Simulation summary

Calculations on an O atom (bonded to 1 Al at 1.79 Å, 1 Ga at 1.80 Å and 1 In at 2.23 Å; 2.4 Å from the defect's centre; 0.4 Å into the amorphous InGaZnO4 from the interface) at an O vacancy (charge +2; 0.2 Å into the amorphous InGaZnO4 from the interface) in a stack of amorphous Al2O3 on amorphous InGaZnO4 with PBEsol ΔSCF on HSE06 geometries (remark: atoms' shifts narrowly missed their lab check; one small model of the interface; includes a wider rearrangement of the stack) yield a contribution of final-state screening to the oxygen 1s XPS shift compared with the same atom without the defect of 0.18 eV.